- CsAg5Te3 (space group P42/mnm): r²SCAN+rVV10 shifted to the HSE06 gap n(0) 3.13, optical dielectric constant 9.81, n at 589 nm 3.42, zero-frequency electronic birefringence Δn(0) 0.072, birefringence at a wavelength of 589 nm 0.212, threshold energy for direct absorption of 1 per micrometer 0.79 eV
- F6KRb2Sb (space group R3): r²SCAN shifted to the HSE06 gap n(0) 1.53, optical dielectric constant 2.33, n at 589 nm 1.54, zero-frequency electronic birefringence Δn(0) 0.022, birefringence at a wavelength of 589 nm 0.024, V-number 41
- F8Li2Mn3 (space group P-1): r²SCAN+U shifted to the HSE06 gap n(0) 1.47, optical dielectric constant 2.17, n at 589 nm 1.48, zero-frequency electronic birefringence Δn(0) 0.010, birefringence at a wavelength of 589 nm 0.011, V-number 75
- CaGa4O7 (space group C2/c): r²SCAN shifted to the HSE06 gap n(0) 1.72, optical dielectric constant 2.97, n at 589 nm 1.75, zero-frequency electronic birefringence Δn(0) 0.031, birefringence at a wavelength of 589 nm 0.032, V-number 42
- ClF8Sb (space group P-1): r²SCAN+rVV10 shifted to the HSE06 gap n(0) 1.53, optical dielectric constant 2.35, n at 589 nm 1.55, zero-frequency electronic birefringence Δn(0) 0.184, birefringence at a wavelength of 589 nm 0.196, V-number 51
- Ag3SbF12 (space group P-1): r²SCAN shifted to the HSE06 gap n(0) 2.26, optical dielectric constant 5.09, n at 589 nm 2.11, zero-frequency electronic birefringence Δn(0) 0.800, birefringence at a wavelength of 589 nm 0.761, threshold energy for direct absorption of 1 per micrometer 1.80 eV
- BaNaS3Sb (space group P21/c): r²SCAN+rVV10 shifted to the HSE06 gap n(0) 2.34, optical dielectric constant 5.49, n at 589 nm 2.52, zero-frequency electronic birefringence Δn(0) 0.168, birefringence at a wavelength of 589 nm 0.234, threshold energy for direct absorption of 1 per micrometer 2.76 eV
- meridianiite (MgSO4·11H2O): r²SCAN+rVV10 shifted to the HSE06 gap n(0) 1.44, optical dielectric constant 2.07, n at 589 nm 1.45, zero-frequency electronic birefringence Δn(0) 0.023, birefringence at a wavelength of 589 nm 0.023, V-number 87
- Al2Li3O6Rh (space group C2/m): r²SCAN shifted to the HSE06 gap n(0) 1.91, optical dielectric constant 3.64, n at 589 nm 1.94, zero-frequency electronic birefringence Δn(0) 0.116, birefringence at a wavelength of 589 nm 0.127, V-number 40
- F5O2Pb (space group P-1): r²SCAN+rVV10 shifted to the HSE06 gap n(0) 1.72, optical dielectric constant 2.97, n at 589 nm 1.82, zero-frequency electronic birefringence Δn(0) 0.462, birefringence at a wavelength of 589 nm 0.614, V-number 8.2
- LiScPu2O8 (space group Cmmm): r²SCAN shifted to the HSE06 gap n(0) 2.49, optical dielectric constant 6.22, n at 589 nm 3.13, zero-frequency electronic birefringence Δn(0) 0.978, birefringence at a wavelength of 589 nm 2.252, threshold energy for direct absorption of 1 per micrometer 2.37 eV
- Fr2TiTe3O12 (space group R-3m): r²SCAN shifted to the HSE06 gap n(0) 1.98, optical dielectric constant 3.92, n at 589 nm 2.04, zero-frequency electronic birefringence Δn(0) 0.079, birefringence at a wavelength of 589 nm 0.097, V-number 23
- Sr3ZnIrO6 (space group C2/c): r²SCAN shifted to the HSE06 gap n(0) 2.33, optical dielectric constant 5.41, zero-frequency electronic birefringence Δn(0) 0.448, birefringence at a wavelength of 589 nm 0.282, threshold energy for direct absorption of 1 per micrometer 1.55 eV, calculated blueshift of the absorption onset from the bandgap 0.13 eV
- AcCs3Se6U2 (space group C2/m): r²SCAN+rVV10 shifted to the HSE06 gap n(0) 2.50, optical dielectric constant 6.23, n at 589 nm 2.03, zero-frequency electronic birefringence Δn(0) 0.445, birefringence at a wavelength of 589 nm 0.362, threshold energy for direct absorption of 1 per micrometer 1.09 eV
- FeMo2S4 (space group C2/c): r²SCAN shifted to the HSE06 gap n(0) 4.01, optical dielectric constant 16.1, n at 589 nm 4.29, zero-frequency electronic birefringence Δn(0) 0.636, birefringence at a wavelength of 589 nm 1.450, threshold energy for direct absorption of 1 per micrometer 1.17 eV
- AlCdSbSe (space group R3m): r²SCAN+rVV10 shifted to the HSE06 gap n(0) 2.80, optical dielectric constant 7.85, n at 589 nm 3.13, zero-frequency electronic birefringence Δn(0) 0.011, birefringence at a wavelength of 589 nm 0.101, threshold energy for direct absorption of 1 per micrometer 1.83 eV